Simulation summary

We ran r2SCAN+U on BaM (BaFe12O19) in P6_3/mmc, no. 194 and found that its shear modulus is 81 GPa and its Young's modulus is 212 GPa. In experiments on it, the Young's modulus is 180 GPa (ceramic, 296 K, sintered magnet).

When In2SbSe in I4_1/amd, no. 141 is calculated with r²SCAN, the shear modulus is 31 GPa and the Young's modulus is 78 GPa.